[a collision-limit estimate on ωB97M-V//PBE0-D3(BJ)] the gas-phase reaction MoCp(CO)2(NO) → MoCp(CO)(NO) + CO (remark: not checked against measurements; a ground state's spin is unsure): log₁₀ of the upper-bound high-pressure-limit rate coefficient in s⁻¹ at 200 °C = -3.7, log₁₀ of the upper-bound high-pressure-limit rate coefficient in s⁻¹ at 300 °C = 0.1, log₁₀ of the upper-bound high-pressure-limit rate coefficient in s⁻¹ at 400 °C = 2.8
[a collision-limit estimate on r2SCAN-D4//PBE0-D3(BJ)] the gas-phase reaction In(iPr-fmd)3 → In(iPr-fmd)2 + iPr-fmd, iPr-fmd: N,N'-diisopropylformamidinato (remark: not checked against measurements): log₁₀ of the upper-bound high-pressure-limit rate coefficient in s⁻¹ at 200 °C = -12.1, log₁₀ of the upper-bound high-pressure-limit rate coefficient in s⁻¹ at 300 °C = -5.9, log₁₀ of the upper-bound high-pressure-limit rate coefficient in s⁻¹ at 400 °C = -1.6
[a collision-limit estimate on CCSD(T)//PBE0-D3(BJ)] gas-phase reaction [GaCl2(SH)]2 → 2 GaCl2(SH) (remark: not checked against measurements): log₁₀ of the upper-bound high-pressure-limit rate coefficient in s⁻¹ at 200 °C = 6.7, log₁₀ of the upper-bound high-pressure-limit rate coefficient in s⁻¹ at 300 °C = 9.1, log₁₀ of the upper-bound high-pressure-limit rate coefficient in s⁻¹ at 400 °C = 10.7
[a collision-limit estimate on PBE0-D3(BJ)] gas-phase reaction WF4Cl2 → WF4Cl + Cl (remark: not checked against measurements): log₁₀ of the upper-bound high-pressure-limit rate coefficient in s⁻¹ at 200 °C = -13.8, log₁₀ of the upper-bound high-pressure-limit rate coefficient in s⁻¹ at 300 °C = -8.3, log₁₀ of the upper-bound high-pressure-limit rate coefficient in s⁻¹ at 400 °C = -4.4
[a collision-limit estimate on PBE0-D3(BJ)] the gas-phase reaction GeH3(OiPr) → GeH3 + OiPr (remark: not checked against measurements): log₁₀ of the upper-bound high-pressure-limit rate coefficient in s⁻¹ at 200 °C = -20.0, log₁₀ of the upper-bound high-pressure-limit rate coefficient in s⁻¹ at 300 °C = -13.3, log₁₀ of the upper-bound high-pressure-limit rate coefficient in s⁻¹ at 400 °C = -8.6
[a collision-limit estimate on ωB97M(2)//PBE0-D3(BJ)] the gas-phase reaction AsH2Me → AsH2 + Me (remark: not checked against measurements): log₁₀ of the upper-bound high-pressure-limit rate coefficient in s⁻¹ at 200 °C = -11.9, log₁₀ of the upper-bound high-pressure-limit rate coefficient in s⁻¹ at 300 °C = -6.7, log₁₀ of the upper-bound high-pressure-limit rate coefficient in s⁻¹ at 400 °C = -3.1
[a collision-limit estimate on ωB97M(2)//PBE0-D3(BJ)] gas-phase reaction Sn(OSiMe3)4 → Sn(OSiMe3)3 + OSiMe3 (remark: not checked against measurements): log₁₀ of the upper-bound high-pressure-limit rate coefficient in s⁻¹ at 200 °C = -24.8, log₁₀ of the upper-bound high-pressure-limit rate coefficient in s⁻¹ at 300 °C = -16.9, log₁₀ of the upper-bound high-pressure-limit rate coefficient in s⁻¹ at 400 °C = -11.4
[a collision-limit estimate on PBE0-D3(BJ)] gas-phase reaction GeMe3(NH2) → GeMe2(NH2) + Me (remark: not checked against measurements): log₁₀ of the upper-bound high-pressure-limit rate coefficient in s⁻¹ at 200 °C = -16.6, log₁₀ of the upper-bound high-pressure-limit rate coefficient in s⁻¹ at 300 °C = -10.5, log₁₀ of the upper-bound high-pressure-limit rate coefficient in s⁻¹ at 400 °C = -6.3
[a collision-limit estimate on ωB97M-V//PBE0-D3(BJ)] gas-phase reaction Y(SiH3)3 → Y(SiH3)2 + SiH3 (remark: not checked against measurements): log₁₀ of the upper-bound high-pressure-limit rate coefficient in s⁻¹ at 200 °C = -9.9, log₁₀ of the upper-bound high-pressure-limit rate coefficient in s⁻¹ at 300 °C = -5.3, log₁₀ of the upper-bound high-pressure-limit rate coefficient in s⁻¹ at 400 °C = -2.0
[a collision-limit estimate on CCSD(T)//PBE0-D3(BJ)] gas-phase reaction Ba(EtCp)2 → Ba(EtCp) + EtCp (remark: not checked against measurements): log₁₀ of the upper-bound high-pressure-limit rate coefficient in s⁻¹ at 200 °C = -20.1, log₁₀ of the upper-bound high-pressure-limit rate coefficient in s⁻¹ at 300 °C = -12.9, log₁₀ of the upper-bound high-pressure-limit rate coefficient in s⁻¹ at 400 °C = -7.9
[a collision-limit estimate on CCSD(T)//PBE0-D3(BJ)] gas-phase reaction Ge(NH2)(NMe2)3 → Ge(NMe2)3 + NH2 (remark: not checked against measurements): log₁₀ of the upper-bound high-pressure-limit rate coefficient in s⁻¹ at 200 °C = -21.3, log₁₀ of the upper-bound high-pressure-limit rate coefficient in s⁻¹ at 300 °C = -14.3, log₁₀ of the upper-bound high-pressure-limit rate coefficient in s⁻¹ at 400 °C = -9.5
[a collision-limit estimate on CCSD(T)//PBE0-D3(BJ)] gas-phase reaction RuCp(allyl)(CO) → RuCp(allyl) + CO (remark: not checked against measurements): log₁₀ of the upper-bound high-pressure-limit rate coefficient in s⁻¹ at 200 °C = -4.3, log₁₀ of the upper-bound high-pressure-limit rate coefficient in s⁻¹ at 300 °C = -0.3, log₁₀ of the upper-bound high-pressure-limit rate coefficient in s⁻¹ at 400 °C = 2.4